Simulation summary

crystal & system & theory & remark & result \\
\hline
Ru_6 on bare wz-ZnO(10-10) & lowest-energy 2D structure, lying flat & r2SCAN+rVV10 & the flat form isn't level & minimum Ru-Ru interatomic distance in the cluster 2.25 angstrom; shortest distance to a surface O atom 1.89 angstrom; overall charge state of the cluster from Bader charge analysis 0.62 e; Hirshfeld net spin population N↑ − N↓ of the cluster 0.0 μB; E_adh (vs. isolated cluster at its as-adsorbed geometry, positive if bound) 7.80 eV \\
Ru_2/Si0.5Ge0.5(100)-(2×1) with each surface dimer atom capped by one H & putative global minimum, including any reaction with the surface & r2SCAN+rVV10 & an atom lies within the surface; it reacts with the surface, and a lower structure may well be missing & minimum Ru-Ru interatomic distance in the cluster 3.00 angstrom; shortest distance to a surface Si atom 2.22 angstrom; overall charge state of the cluster from Bader charge analysis -1.70 e; Hirshfeld net spin population N↑ − N↓ of the cluster 0.0 μB; E_adh (vs. isolated cluster at its as-adsorbed geometry, positive if bound) 7.76 eV \\
Ru_5 cluster on α-cristobalite SiO2(101) with 4.9 Si-CH3 groups per nm² & most stable three-dimensional or standing geometry & r2SCAN+rVV10 & - & minimum Ru-Ru interatomic distance in the cluster 2.24 angstrom; shortest distance to a surface H atom 1.94 angstrom; overall charge state of the cluster from Bader charge analysis 0.10 e; Hirshfeld net spin population N↑ − N↓ of the cluster 2.0 μB; E_adh (vs. isolated cluster at its as-adsorbed geometry, positive if bound) 1.89 eV \\
cluster of 3 Ru atoms on the clean (100) surface of distorted cubic TaN & most stable three-dimensional or standing geometry & DFT (PBEsol) & a soft, vacancy-free slab, unlike the real crystal & minimum Ru-Ru interatomic distance in the cluster 2.32 angstrom; shortest distance to a surface N atom 1.99 angstrom; overall charge state of the cluster from Bader charge analysis -0.80 e; Hirshfeld net spin population N↑ − N↓ of the cluster 1.6 μB; E_adh (vs. isolated cluster at its as-adsorbed geometry, positive if bound) 7.85 eV \\
Ru_5 cluster on monolayer MoSe2 & most stable three-dimensional or standing geometry & r2SCAN+rVV10 & - & minimum Ru-Ru interatomic distance in the cluster 2.27 angstrom; shortest distance to a surface Se atom 2.29 angstrom; overall charge state of the cluster from Bader charge analysis 0.53 e; Hirshfeld net spin population N↑ − N↓ of the cluster 5.5 μB; E_adh (vs. isolated cluster at its as-adsorbed geometry, positive if bound) 5.32 eV \\
Ru2 cluster on Cu(100) & most stable three-dimensional or standing geometry & r2SCAN+rVV10 & - & minimum Ru-Ru interatomic distance in the cluster 2.18 angstrom; shortest distance to a surface Cu atom 2.42 angstrom; overall charge state of the cluster from Bader charge analysis -0.06 e; Hirshfeld net spin population N↑ − N↓ of the cluster 4.0 μB; E_adh (vs. isolated cluster at its as-adsorbed geometry, positive if bound) 3.78 eV \\
Ru6 cluster on W(110) & most stable three-dimensional or standing geometry & r2SCAN+rVV10 & - & minimum Ru-Ru interatomic distance in the cluster 2.47 angstrom; shortest distance to a surface W atom 2.39 angstrom; overall charge state of the cluster from Bader charge analysis -2.16 e; Hirshfeld net spin population N↑ − N↓ of the cluster 2.5 μB; E_adh (vs. isolated cluster at its as-adsorbed geometry, positive if bound) 21.98 eV \\
Ru_6 cluster on monolayer WSe2 & lowest-energy 2D structure, lying flat & r2SCAN+rVV10 & - & minimum Ru-Ru interatomic distance in the cluster 2.28 angstrom; shortest distance to a surface Se atom 2.39 angstrom; overall charge state of the cluster from Bader charge analysis 0.42 e; Hirshfeld net spin population N↑ − N↓ of the cluster 2.0 μB; E_adh (vs. isolated cluster at its as-adsorbed geometry, positive if bound) 3.61 eV \\